bare Cu(111), surface Cu atom (bonded to 9 Cu, and to Ir of the adsorbate; 0.1 Å above the adsorbate-free surface's top heavy atom; one of 4 alike) beside intact adsorbed (1,3-cyclohexadiene)(methylcyclopentadienyl)iridium, coverage 0.67 per nm² | PBEsol ΔSCF on r2SCAN+rVV10 geometries (remark: its lab check passed, but had no case like this; partly dissociated, with a bond stretched by over 18%) | Cu 2p3/2 binding energy (referenced to the Fermi level, calibrated to one measured line) 932.44 eV | Cu 2p3/2 binding energy shift relative to the substrate peak -0.37 eV
reaction of adsorbed NH₃ with adsorbed I to give adsorbed NH₂ and adsorbed HI on Mo(110) pre-covered with 6.2 I atoms per nm², 1.12 nm² cell | harmonic transition-state theory on RPBE//rev-vdW-DF2 (remark: the barrier may be too high, as the path starts above the reactants' lowest state) | log10 of the forward rate constant in s⁻¹ at 200 °C, per site at unit coverages -2.8 | log10 of the forward rate constant in s⁻¹ at 300 °C, per site at unit coverages -0.1 | log10 of the forward rate constant in s⁻¹ at 400 °C, per site at unit coverages 1.9 | log10 of the reverse rate coefficient in s⁻¹ per surface site at 300 °C, for unit coverages of the reacting species 13.1
homogeneous gas reaction in which CuI oxidatively adds CH₃CH₂I to afford Cu(C₂H₅)I₂ | transition-state theory with Eckart tunneling on PW6B95-D3(BJ)//ωB97X-D3(BJ) (remark: the same calculation in ωB97M-V missed its lab check on rates; needs a change of spin, so may be far slower; may be far slower at low pressure; a path in another spin may be far faster; backside and radical paths weren't searched) | log10 of the high-pressure rate constant k∞ (cm³ molecule⁻¹ s⁻¹) on the triplet potential energy surface at T = 100 °C -36.9 | log10 of the high-pressure rate constant k∞ (cm³ molecule⁻¹ s⁻¹) on the triplet potential energy surface at T = 200 °C -31.8 | log10 of the high-pressure rate constant k∞ (cm³ molecule⁻¹ s⁻¹) on the triplet potential energy surface at T = 300 °C -28.5 | log10 of the high-pressure rate constant k∞ (cm³ molecule⁻¹ s⁻¹) on the triplet potential energy surface at T = 400 °C -26.2
bare hexagonal La₂O₃(0001), band of the La-O stretch of O bonded to Hf and two La (mixed with the Hf-Cl stretch of Cl bonded to Hf; one mode per cell) at the reacting site after the step HfCl4 → HfCl3* + Cl*, 1.2 nm² cell | GGA-PBEsol (remark: not checked against measurements; other bonds also changed, which the equation doesn't show; the product may have lower forms; less sure, as it couples to atoms that were held) | IIR per cell (E ⊥ surface) 0.6 km/mol
W replacing Ga, with added H, close to the interface of the a-SiO₂/a-InGaZnO₄ heterostructure, model no. 2, 1.8 Å into the amorphous InGaZnO4 from interface 1 | TASK (remark: one site in one model; a metastable level in HSE06; the glass itself may hold the carrier; the passivant doesn't stay bonded at the defect; includes a wider rearrangement of the stack; an unsure charge correction; not checked against measurements) | ε(+3/+2) − E_VBM, a-InGaZnO₄ 1.80 eV
otherwise H-covered Si(001)-2×1, reaction PCl3(g) → PCl2* + Cl* (dissociative adsorption) at the two atoms of one dimer (bare Si and bare Si), 2.36 nm² cell | r2SCAN+rVV10 (remark: not checked against measurements) | reactant adsorption energy (negative if bound) -1.01 eV | product energy relative to the isolated reactants -3.20 eV
hexagonal niobium disilicide (NbSi₂) (P6₂22), iron atom occupying a niobium lattice site, rich limits set by the pure elements or spontaneous vacancies, ignoring other compounds | PBEsol on r2SCAN geometries (remark: not checked against measurements) | Fe impurity formation energy in the Nb-rich limit, referenced to bulk Fe 1.78 eV | Fe impurity formation energy in the Si-rich limit, referenced to bulk Fe -0.20 eV
amorphous InGaZnO_x (In/Ga/Zn molar ratio 3/2/1), O atom (bonded to 2 In and 2 Ga; 3.33 Å from the defect) at an O vacancy (charge +2; the missing O was bonded to 1 In, 2 Ga and 1 Zn; nearest metals In at 2.3 Å, Zn at 2.4 Å, Ga at 2.6 Å, Ga at 2.7 Å and Ga at 3.1 Å) | LAK on r2SCAN geometries (remark: such values missed their lab check; a learned potential made the glass; the sign means little, as η is near 1) | ¹⁷O quadrupolar coupling constant C_Q 3.50 MHz
Al(CH₃)₂Cl* → Al(CH₃)Cl* + CH₃* on Al-terminated Al₃Ti(110) with 3.6 CH₃CH(CH₃)O nm⁻² preadsorbed, 1.4 nm² cell | r2SCAN+rVV10//rev-vdW-DF2 (remark: the same calculation in rev-vdW-DF2 missed its lab check on clean surfaces' barriers; the layer rearranges into a higher form than its reference, and a lower one may exist; an adsorbed state may be short-lived; no saddle, and the path may rise further) | peak energy of the proposed reaction pathway with respect to the adsorbed reactant 0.33 eV
Ge(110) surface with its remaining dangling bonds terminated by H, reaction GeH3Cl(g) → GeH3* + Cl* (dissociative adsorption) at two bonded surface atoms (bare Ge and bare Ge), 1.36 nm² cell | HSE06-D3(BJ)//r2SCAN+rVV10 with a ωB97M-V cluster correction (remark: r2SCAN+rVV10 missed its lab check on barriers) | activation barrier relative to the adsorbed state 0.49 eV | transition-state energy relative to the separated reactants -0.08 eV | activation energy for the back reaction 2.04 eV | ΔE‡_overall, largest rise from any state to a subsequent one 0.49 eV
V_O filled by one H in amorphous In-Y-O, In:Y = 5:1 | DD-PBE0 (remark: a learned potential made the glass; not checked against measurements; some of its traps are shallow in r2SCAN, and may ionise in a larger cell) | standard deviation of the (+1/-1) charge transition level over sites 0.25 eV | site-to-site variation (standard deviation) of the +1/-1 level, after any energetically favourable hop at each charge 0.24 eV
gallium arsenide (GaAs), gallium-site vacancy paired with arsenic on the gallium site, charge 0, spin 1/2, about C1 symmetry, nucleus: As with 4 Ga at 2.45 to 2.48 Å, 4.05 Å from the atom with the most spin | r2SCAN on HSE06 geometries (remark: probably depends on the cell's size; the isotropic part lacks core polarization; in a test radical the isotropic part was over 25% off the all-electron value) | isotropic hyperfine coupling to arsenic-75 25.9 MHz | ⁷⁵As anisotropic HFCC (A∥ − A_iso)/2 19.6 MHz